DFT results

Crystal  Symmetry  System  Theory  Remark  Result
Si(001) 2×1 surface without co-adsorbates  -  reaction SiHCl2* → SiCl2* + H* (decomposition of an adsorbed fragment; the group's H moves to a surface Si atom that is three or more bonds from its site, and its Si atom bonds to a surface Si atom that is two bonds from its site) at the two atoms of one dimer (Si-SiHCl2 and Si-H), 2.36 nm² cell  r²SCAN+rVV10  this method missed its lab check on barriers; a lower path may exist  activation energy from the start of the reaction path 1.52 eV; E_a,rev 2.46 eV; max(E_j − E_i) over all states i and later states j of the reaction path 1.52 eV
GaN (wurtzite), Gd content 4.17% of cation sites  -  stress-free, one quasi-random Ga46Gd2N48 cell, single domain  r²SCAN+rVV10  not checked against measurements  e33 piezoelectric coefficient 0.88 C/m²; e31 piezoelectric coefficient -0.46 C/m²; e15 piezoelectric coefficient -0.33 C/m²; effective thin-film piezoelectric coefficient e31,f -0.70 C/m²
clean Ru(0001)  -  reaction RuO4 → RuO3* + O* at a full inhibitor layer of iodoethane (bound by EtI → C2H4* + I* + ½ H2; 2.5 per nm²), 1.57 nm² cell, gas at 10 Pa  transition-state theory on rev-vdW-DF2//r²SCAN+rVV10  not checked against measurements; from a constrained structure, not a true saddle; its electronic state is in doubt; the inhibitors move aside, over an unknown barrier; with estimated vibrations  common logarithm of the net per-site reaction rate in s⁻¹ at 150 °C, competition from other reactions ignored 4.3; common logarithm of the net per-site reaction rate in s⁻¹ at 250 °C, competition from other reactions ignored 4.3; common logarithm of the net per-site reaction rate in s⁻¹ at 350 °C, competition from other reactions ignored 4.2
amorphous phase of In-Ga-Zn-O with 4:1:1 cation stoichiometry  -  Ga atom (bonded to 5 O at 1.93 to 2.00 Å), defect-free, quenched sample 1  DFT (r2SCAN)  such values missed their lab check; a learned potential made the glass  ⁷¹Ga NMR quadrupolar coupling parameter C_Q 26.2 MHz; asymmetry parameter of the nuclear quadrupole interaction 0.39
aqueous etch step in which H2O, aided by ethylenediamine (en), breaks the Si-O bond of the SiO₂ model cluster Si(OSiH₃)₂F-OSiH₃  -  3 further explicit waters, etchant at 1 mol/L, associative path  r²SCAN-D4/SMD//B3LYP-D4  this method missed its lab check; the change with temperature is unreliable  log10 of the Eyring rate constant per bond (s⁻¹) at 80 °C and 1 M etchant 5.2
polar orthorhombic (Pca21) HfO₂ with Y on 6.25% of the cation sites and Ta on 6.25% of the cation sites  -  stress-free, one quasi-random Hf28Y2Ta2O64 cell  hybrid DFT (HSE06)  not checked against measurements  computed band gap E_g (counting any defect levels) 5.42 eV
the reaction Si3H8* → SiH3SiH2SiH2* + H* on Ru/Si-terminated CsCl-type RuSi(110)  -  -  harmonic transition-state theory on rev-vdW-DF2  this method missed its lab check on barriers; an adsorbate has partly split; the surface itself rearranges; it probably has a faster way to split  200 °C forward rate constant, log10(k/s⁻¹) 4.9; 300 °C forward rate constant, log10(k/s⁻¹) 6.2; 400 °C forward rate constant, log10(k/s⁻¹) 7.1; log10(k_rev/s⁻¹) at 300 °C, per site at unit coverages 6.8
clean GaAs(110) slab  -  Hf atom (in Cl3Hf; bonded to 3 Cl, and to As of the surface) of the adsorbed product of the step HfCl4 → HfCl3* + Cl*, coverage 0.74 per nm²  HSE06 ΔSCF on r²SCAN+rVV10 geometries  its lab check passed, but had no case like this; its calibration, in a metal, may not carry over; the product may have lower forms; less sure, as electrons probably drifted into a level that the hole pulls down; less sure for a transition metal in a compound  BE(Hf 4f7/2) relative to E_vac of the surface prior to adsorption (single-line experimental calibration) 22.18 eV
diffusion of subsurface F toward the Si-terminated tetragonal MoSi₂(112) surface  -  1.2 F atoms/nm², from its most stable site up to 2.15 Å deep to that on the surface  rev-vdW-DF2 + harmonic transition-state theory  not checked against measurements; a host atom moved far off its site; the saddle leads to a state with a displaced host atom  rate constant at 200 °C expressed as log₁₀(k/s⁻¹) 2.8; rate constant at 300 °C expressed as log₁₀(k/s⁻¹) 4.5; rate constant at 400 °C expressed as log₁₀(k/s⁻¹) 5.8
gas-phase reaction Zr(OiPr)4 + HF → ZrF(OiPr)3 + iPrOH  -  -  PBE0-D3(BJ)  -  imaginary frequency of the transition state (absolute value) 162 cm-1; TS F-H bond distance (cleaving bond) 1.066 Å; TS Zr-O bond distance (cleaving bond) 2.090 Å; internuclear distance of the partially formed O-H bond in the activated complex 1.293 Å; internuclear distance of the partially formed Zr-F bond in the activated complex 2.398 Å
clean Cu(111)  -  reaction RuO4 → RuO3* + O* at a full inhibitor layer of pyridine (bound by pyridine → C5H4N* + ½ H2; 4.7 per nm²), less one molecule per cell,, 1.48 nm² cell  optB88-vdW//r²SCAN+rVV10  not checked against measurements  E_TS relative to the separated reactants -2.39 eV; reaction barrier from the adsorbed state 0.52 eV; transition-state energy difference between the inhibited and uninhibited surfaces (inhibited − uninhibited, each at its best site) -0.49 eV; energy change of reaction from isolated reactants to adsorbed products -2.55 eV
bare W(110)  -  Sn atom (in C4H12N2Sn; bonded to 2 N, and to 4 W of the surface) of reacted Sn(NMe2)4 (split into C4H12N2Sn (on W) and 2 × C2H6N (on W)), coverage 0.88 per nm²  r²SCAN ΔSCF on r²SCAN+rVV10 geometries  its lab check passed, but had no case like this; its calibration, in a metal, may not carry over; other products may be lower  Fermi-referenced Sn 3d5/2 XPS binding energy calibrated to a single measured peak 485.21 eV
germanium-doped wurtzite Al₀.₇₅Sc₀.₂₅N (6.25% of the cation sites) with 2.08% compensating cation vacancies  -  stress-free, one quasi-random Al32Sc12Ge3N48 cell  DFT (r2SCAN)  the same calculation in r2SCAN+rVV10 missed its lab check  k_t² 14.0 %
zinc-blende SiGe  F-43m  fluorine at an interstitial site, an ordered alloy, charge 0, spin 1/2, about Cs symmetry, nucleus: Ge with 1 F at 2.20 Å and 3 Si at 2.36 Å, with the most spin  PBEsol on HSE06 geometries  this charge is never the stable one; the isotropic part lacks core polarization  isotropic hyperfine coupling A_iso of the ⁷³Ge nucleus -66.3 MHz; ⁷³Ge dipolar hyperfine constant T (A∥ = a_iso + 2T) -10.9 MHz
Ge(100)-(2×1), with one H on each dimer atom  -  etch step (*Ge)2(*GeH)GeH + H2O(g) + H2O(g) → (*Ge)2(*GeH)Ge(OH) + H2(g) + H2O(g) (H2O replacing H, with a second H2O as the proton's relay), 1.28 nm² cell  HSE06-D3(BJ)//r²SCAN+rVV10 with a CCSD(T) cluster correction  not checked against measurements  co-adsorption energy of the two reactant molecules (negative if bound) -0.59 eV; E(separated products) − E(separated reactants) 0.09 eV; reaction energy before product desorption (relative to isolated reactants) -0.44 eV; ΔE for desorbing both volatile reaction products 0.53 eV
amorphous InGaZnO4  -  O atom (bonded to 1 In, 1 Ga and 1 Zn; to 2 In, 1 Ga and 1 Zn without the defect; 2.64 Å from the defect) at an O vacancy holding one H (charge +1; as H on metal; the missing O was bonded to 2 In and 1 Zn; nearest metals In at 2.0 Å, In at 2.2 Å, Zn at 2.6 Å, Ga at 3.4 Å and Ga at 3.6 Å)  DFT (r2SCAN)  not checked against measurements; a learned potential made the glass; includes a lasting rearrangement of the glass; without the cell's charged background, about 0.2 eV higher per unit of positive charge; with the core hole its sign may differ  initial-state O 1s core-level binding energy shift relative to the O average in the defect-free film 0.12 eV; O 1s binding energy shift in the initial-state approximation, relative to the same atom without the defect -0.04 eV
HfO2/SiO2 on Si(001) (model 2)  -  Si atom (bonded to 4 Si at 2.35 to 2.38 Å; 1.7 Å into the Si from the Si/SiO2 interface at the channel's lower face) in a stack  hybrid DFT (HSE06)  one small model of the interface  net charge on Si from ground-state IAO population analysis -0.11 e
the reaction SiH2F2* → SiHF2* + H* on Ni/Si-terminated NiSi(111)  -  -  harmonic transition-state theory on RPBE//rev-vdW-DF2  the reactant is unbound in this method, so this means little  200 °C forward rate constant, log10(k/s⁻¹) 8.0; 300 °C forward rate constant, log10(k/s⁻¹) 8.6; 400 °C forward rate constant, log10(k/s⁻¹) 9.0
missing O atom with 2 H atoms added, near the boundary of amorphous HfO₂ on amorphous InGaZnO₄  -  0.0 Å into the amorphous HfO2 from interface 1  HISS  one site in one model; includes a wider rearrangement of the stack; a lower structure may be missing; the passivant doesn't stay bonded at the defect; its depth differs with its charge; not checked against measurements  total energy gain from adding 2 free H atoms, with the Fermi level at the top of the valence band of amorphous InGaZnO₄ 12.08 eV; energy released on binding 2 free H atoms, for E_F at mid-gap of amorphous InGaZnO₄ 8.53 eV; energy released on binding 2 free H atoms, for E_F = E_CBM of amorphous InGaZnO₄ 4.97 eV
zinc blende GaN with Si on 12.5% of the cation sites and compensating vacancies on 4.17% of the cation sites  -  stress-free, one quasi-random Ga40Si6N48 cell  DFT-LDA  not checked against measurements  lattice parameter a 4.414 Å
N dopant at the O site of amorphous In-Ga-O with cation ratio In:Ga = 3:1  -  at an O site originally bonded to In at 2.15 Å, In at 2.16 Å, In at 2.17 Å, In at 2.21 Å  DFT (r2SCAN)  a learned potential made the glass; not checked against measurements, and a related check on crystals missed; a single hole may be bound too weakly; one site in one model; includes a lasting rearrangement of the glass  (0/1+) thermodynamic transition level below the conduction band edge 0.97 eV; (0/1+) thermodynamic transition level above the valence band edge 0.27 eV
gas-phase electron–Ru(O)H collision process yielding the RuO⁺ fragment ion, a neutral H atom and 2 free electrons  -  -  PBE0-D3(BJ)//ωB97X-D3(BJ)  not checked against measurements; a ground state's spin is unsure  reaction threshold energy from thermochemistry at 0 K 11.48 eV
H₃PO₄-mediated Ge–O cleavage of GeF₃-OSiH₃ in water (cluster model for the oxide of SiGe)  -  3 further explicit waters, etchant at 1 mol/L, associative path  r²SCAN-D4/SMD//B3LYP-D4  this method missed its lab check  Gibbs energy change from the separated reactants to the fifth transition state (Ge–O bond rupture) at 25 °C -9.6 kJ mol⁻¹; Gibbs free energy change from the separated reactants to the product complex at 25 °C -29.8 kJ mol⁻¹
H₂(a) + I(a) → HI(a) + H(a) on Mo(110)  -  -  r²SCAN+rVV10//rev-vdW-DF2  not checked against measurements  reaction energy at infinite separation of the adsorbed species 1.53 eV
clean Si(001)-(2×1) under +1.5% biaxial strain  -  reaction Al (second layer) + Si (top layer) → Al (top layer) + Si (second layer) (direct exchange between the top two layers; the two bonded atoms swap places directly, with no adatom or vacancy to help), 2.44 nm² cell  RPBE//r²SCAN+rVV10  not checked against measurements; a bare dimer is flat rather than buckled in some state; on this stretched face a flat dimer may be lower  forward activation energy 1.40 eV; E_a,rev 1.76 eV
Σ15 (5-12)[11-2] symmetric tilt grain boundary in fluorite CoSi2  -  -  DFT (r2SCAN)  not checked against measurements; a lower structure may exist  grain boundary energy 1.433 J/m2; excess volume per unit area 0.24 Å
substitutional defect Si_Mo in an unsupported MoSi₂N₄ sheet one monolayer thick  -  -  r²SCAN+rVV10 with spin–orbit coupling  such values missed their lab check  (2-/1-) thermodynamic transition level above the valence band edge 1.70 eV; (2-/1-) thermodynamic transition level below the conduction band edge 0.21 eV; defect level ε(-1/-2) with respect to the vacuum level -3.78 eV
gaseous In(dmp)  -  name: (3-dimethylaminopropyl)indium  ωB97X-D3(BJ)  -  ZPE 4.556 eV
HF₂⁻-induced Si–C bond scission in SiF₃–CH₃ (low-k OSG cluster model) in aqueous solution  -  1 further explicit water, etchant at 1 mol/L, an alternative to the lowest path found, associative path  LC-ωPBE-D3(BJ)/SMD//B3LYP-D4  this method missed its lab check; with so few waters the separated reactants lie too high, so the etchant seems too reactive  Gibbs energy of activation at 25 °C taken as the largest increase from the reactants or any preceding minimum 133.1 kJ mol⁻¹
isolated Cr⁰–Xe⁰ atom pair  -  lowest electronic state found, head-on collision, by centre-of-mass energy  scalar-relativistic CCSD(T)  not checked against measurements  closest-approach distance at 1 eV 2.370 Å; closest-approach distance at 3 eV 2.088 Å; closest-approach distance at 30 eV 1.458 Å; closest-approach distance at 100 eV 1.143 Å; closest-approach distance at 300 eV 0.876 Å; closest-approach distance at 1000 eV 0.619 Å
the reaction HI* → H* + I* on Si-terminated IrSi(011) (axes b < a < c)  -  -  RPBE//rev-vdW-DF2  the saddle is mainly another motion than the bond's breaking  transition-state energy referenced to the vapor-phase reactant 0.19 eV
monoclinic HfO₂  -  phosphorus at the oxygen position, on the O site with 3 Hf neighbours at a mean 2.08 Å, net spin 1 μB at charge +6 and 0 μB at charge +5, in a metastable form at charge +5  hybrid DFT (HSE06)  it has rearranged away from the named sites; one charge is never the lowest (negative U); an unsure charge correction  (5+/6+) thermodynamic transition level above the valence band edge 1.36 eV; (5+/6+) thermodynamic transition level below the conduction band edge 4.36 eV